| Formula | Case | Method | Remark | Ga 2p XPS binding energy shift vs. the mean over Ga atoms in the defect-free film [eV] |
|---|---|---|---|---|
| amorphous InGaZnO4 | Ga atom (with a share of the trapped electrons; neighbours O at 1.88, 1.90 and 1.92 Å; nearest metal Ga at 2.65 Å; 3.6 Å from the defect) at an O vacancy holding one H (charge -1; as H on metal; the missing O was bonded to 1 In and 2 Zn; nearest metals Zn at 1.9 Å, In at 2.2 Å, Zn at 2.4 Å, Ga at 3.0 Å and Zn at 3.5 Å) | HSE06 ΔSCF on r2SCAN geometries | not checked against measurements; a learned potential made the glass; metals trap two of the electrons, and in HSE06 such forms are almost never as stable as charge +1; without the cell's charged background, about 0.2 eV higher per unit of positive charge | -0.77 |